Calculated properties

r2SCAN run on LiTiSiN3 (Cc, #9) finished: energy of formation = -1.4 eV/atom